DFT results

Formula, Case, Functional, Remark, Result
"missing O atom with 2 F atoms added, near the boundary of amorphous La2O3 on amorphous HfO2", 0.5 Å into the amorphous HfO2 from interface 1, HISS, one site in one model; includes a wider rearrangement of the stack; its depth differs with its charge; not checked against measurements, "binding energy of 2 F relative to free atoms (positive = bound), in charge state +1 before and after 10.06 eV"
O vacancy with added 2 F near the interface of amorphous HfO2 on amorphous SiO2 (model 2), 1.0 Å into the amorphous HfO2 from interface 1, r2SCAN, one site in one model; not checked against measurements, "binding energy of 2 F relative to free atoms (positive = bound), in charge state 0 before and after 12.89 eV; Eb relative to 2 free F atoms (positive if bound), EF at the CBM of a-HfO2 12.89 eV"
(V_O + 2F) defect near the interface of amorphous SiO2 with a MoS2 monolayer, 1.8 Å into the amorphous SiO2 from interface 1, HSE06+D3(BJ), one site in one model; not checked against measurements, "binding energy of 2 F relative to free atoms (positive = bound), in charge state 0 before and after 11.78 eV; binding energy (positive if bound) relative to 2 free F atoms (Fermi level at mid-gap of monolayer MoS2) 11.78 eV; binding energy (positive if bound) relative to 2 free F atoms (Fermi level at the CBM of monolayer MoS2) 11.78 eV"
"missing O atom with 2 F atoms added, near the boundary of amorphous La2O3 on amorphous SiO2", 0.5 Å into the amorphous La2O3 from interface 1, HISS, one site in one model; not checked against measurements, "binding energy of 2 F relative to free atoms (positive = bound), in charge state 0 before and after 12.00 eV; energy released on binding 2 free F atoms, for EF at mid-gap of amorphous La2O3 12.00 eV; Eb relative to 2 free F atoms (positive if bound), EF at the CBM of a-La2O3 14.33 eV"
N vacancy decorated with 2 F atoms in the interfacial region of SiO2 on the polar faces of GaN, "1.3 Å into the GaN from interface 1, the Ga face, (0001), of GaN against SiO2", HSE06, one site in one model; the defect moves or rebonds away from this site; not checked against measurements, "binding energy of 2 F relative to free atoms (positive = bound), in charge state +1 before and after 8.89 eV"
an O vacancy with added 2 F near the interface of amorphous Al2O3 on monolayer MoS2, 1.5 Å into the amorphous Al2O3 from interface 1, r2SCAN+rVV10, one site in one model; includes a wider rearrangement of the stack; a lower structure may be missing; not checked against measurements, binding energy (positive if bound) relative to 2 free F atoms (Fermi level at the VBM of monolayer MoS2) 7.82 eV; binding energy (positive if bound) relative to 2 free F atoms (Fermi level at mid-gap of monolayer MoS2) 9.55 eV; binding energy (positive if bound) relative to 2 free F atoms (Fermi level at the CBM of monolayer MoS2) 11.28 eV